Task: estimate the MACE-MPA-0 (machine-learned potential) result for trigonal CoSrO2 in P3121, trigonal.
Answer: elastic stiffness coefficient c44 27.48 GPa, maximum zone-centre phonon frequency ω_max of the modelled cell 525.8 cm⁻¹, polycrystalline Poisson's ratio ν (Hill average) 0.361, longitudinal sound velocity vl (polycrystalline) 5.023 km s⁻¹, transverse sound velocity vt of the polycrystalline aggregate 2.345 km s⁻¹ and Debye temperature derived from elastic moduli 315.3 K

Q: What does LDA give for cubic ordered Sr0.5Ca0.5Al0.5Ga0.5 in F-43m, cubic?
A: The ΔHf is -0.3 eV per atom.